formula; space group; system; method; remark; result
hexagonal Pd2RuMg3Ge3; P-62m, no. 189; -; DFT (PBEsol); -; DOS within ~0.4 eV of E_F 0.432 states/eV per atom
CdZnS2; Pm; P substituting for S (site 4 of 8), 1 in 16; DFT-LDA; doubtful: the moment doesn't fit the electron count, so bands are partly filled on this k-mesh; "M_tot per cell 0.556 μ_B; largest local magnetic moment (spin contribution) 0.254 μ_B"
tetragonal Cr3B2(101) slab; P4/mbm, no. 127; 7.6 Å thick layer; DFT (r2SCAN); doubtful: it includes the strain energy of another functional's geometry; γ_surf 3.82 J/m2
hexagonal ordered Hf0.125Zr0.875N; P-6m2, no. 187; -; HSE12s; -; DOS within ~0.4 eV of E_F 0.210 states/eV per atom